Calculated properties

Q: What does ωB97X-D3(BJ) give for the pre-reaction complex of the gas-phase protolysis AlH(CH$_3$)$_2$ + CH$_3$C(O)OH → Al(CH$_3$C(O)O)(CH$_3$)$_2$ + H$_2$ (singlet)?
A: The Al-H bond length (bond that breaks during the reaction) is 1.67 Å, the Mayer bond order (MBO) of the Al–H bond cleaved during the reaction is 0.72, the H-O bond length (bond that breaks during the reaction) is 1.03 Å, the Mayer bond order (MBO) of the H–O bond cleaved during the reaction is 0.77, the Al-O bond distance (bond that forms during the reaction) is 1.94 Å and the Mayer bond order (MBO) of the Al–O bond created during the reaction is 0.52.

Q: What does TASK on r2SCAN geometries give for bulk ZnO (P63mc) in which tantalum occupies 6.25% of the zinc positions (impurity density 2.6×10²¹ cm⁻³) (periodic array of neutral dopants, at the undoped r2SCAN lattice, site symmetry 1, no spin-orbit coupling) (remark: not checked against measurements; the host is distorted throughout the cell; another form is close in energy, and other methods may prefer it; its carriers are neither clearly free nor bound; the conduction band edge is ill-defined)?
A: The doping-induced shift of the lowest level of the split conduction band edge is -1.075 eV, the spectral weight of the lowest CBM-derived level is 48 %, the energy of the second-lowest split conduction-band-edge level in the doped crystal relative to the undoped edge is 0.977 eV and the spectral weight of the second-lowest CBM-derived level is 35 %.

Task: estimate the r2SCAN+rVV10 result for H-passivated Ge(111) slab, one H per top Ge atom, with 1.6 HF per square nanometre adsorbed on it (1.25 nm² cell) (remark: a rebuilt layer, which a real surface needn't reach; from a provisional projection).
Answer: mean ICOHP per H–F bond, added H with 1 F neighbours -9.07 eV and mean ICOBI per H–F bond, added H with 1 F neighbours 0.64

Q: What does HSE06 give for the (N$_{O}$–Zn$_{Al}$) defect complex in α-aluminium oxide (R$\bar{3}$c) (charge 0, spin 1, about C1 symmetry, nucleus: O with 4 Al at 1.85 to 2.03 Å, 2.7 Å from the atom with the most spin)?
A: The smallest-magnitude principal value of the ¹⁷O hyperfine tensor is -1.79 MHz, the ¹⁷O HFC principal value A$_{ii}$ (second largest in magnitude) is -1.84 MHz, the ¹⁷O HFC principal value A$_{ii}$ (greatest in magnitude) is -13.2 MHz and the core-polarization contribution to the ¹⁷O isotropic hyperfine coupling constant is 2.82 MHz.

Q: What does HSE06 give for a near-interface interstitial H atom in the Al$_2$SiO$_5$-on-GaN(0001) stack (2.8 Å into the amorphous Al2SiO5 from interface 2, the N face, (000-1), of GaN against Al2SiO5, bonded to 1 O at charge +1, bonded to 1 Al at charge -1) (remark: one site in one model; its depth differs with its charge)?
A: The net spin magnetic moment in charge state -1 is 0.00 μB, the H–Al bond length, the shortest bond of the H atom, in charge state -1 is 1.624 Å and the q$_{IAO}$(H), charge state -1 is -0.27 e.

Q: What does rev-vdW-DF2 give for an ordered monolayer of the phosphonic acid C6H7O3P (R-PO(OH)2 → RPO3* + H2, R = phenyl) on (111) face of bare nickel (3.85 molecules per nm², 2 per cell) (remark: not checked against measurements; uncertain by about 0.2 μB)?
A: The change in spin moment of the ferromagnetic slab upon adsorption is 0.5 μB per molecule.

Task: estimate the binary-encounter-Bethe (BEB) theory on Hartree-Fock orbitals with an ωB97M-V threshold result for gaseous BF2(OH) (name: difluoro(hydroxy)borane) (remark: this method missed its lab check).
Answer: peak electron-impact TICS 4.86 Å²

Q: What does RPBE//rev-vdW-DF2 give for CH$_3$CH$_2$OH* dissociating to CH$_3$CH$_2$O* + H* on Ru(0001) at 1.9 chd/nm² (1.59 nm² cell, chd: 1,3-cyclohexadiene) (remark: not checked against measurements)?
A: The reaction energy with each species adsorbed separately is -0.57 eV.